formula	system	theory	remark	isotropic ³¹P hyperfine coupling constant [MHz]	b(³¹P) (A∥ = a + 2b) [MHz]
cubic gallium(III) phosphide	Ti$_{\mathrm{Ga}}$, charge 0, spin 1/2, about D2 symmetry, nucleus: P with 3 Ga at 2.35 to 2.37 Å and 1 Ti at 2.42 Å, 2.42 Å from the atom with the most spin, mean of 4 alike	DD-PBE0 on HSE06 geometries	the isotropic part lacks core polarization	-47.4	-3.12